DFT-r2SCAN gives a (0001)-oriented surface of FeNb$_3$S$_6$ (P6$_3$22) (a half-occupied layer of Fe termination above 3 S) an outer atoms move out from slab middle (Fe) of -0.39 Å.
DFT-r2SCAN gives a (110)-oriented surface of BaNi$_2$Ge$_2$ (I4/mmm) (a half-occupied layer of BaGe$_2$ termination above 2 Ni) an outer atoms move out from slab middle (Ba) of 0.14 Å and an outer atoms move out from slab middle (Ge) of -0.35 Å.